Computed values

| compound | system | method | remark | IP (bulk VBM, average of both sides) [eV] |
|---|---|---|---|---|
| freestanding (001)-oriented antipolar Pbca Hf₀.₅Zr₀.₅O₂ thin film with a thickness of 4 cation layers | 10.0 x 5.2 x 5.1 Å reference cell for hkl, interleaved Hf and Zr planes, uncovered surfaces | r2SCAN+rVV10 | the same calculation in HSE06 missed its lab check; the k-mesh can miss a band edge | 7.42 |